DFT results

Q: What does DFT-PBEsol give for Ta3NbNi16Al4 intermetallic [P-43m, No. 215] (remark: doubtful: the cell and its end members may not have kept one structure)?
A: The ΔH_mix relative to NbNi4Al (F-43m) and TaNi4Al (F-43m) is -0.202 meV per atom.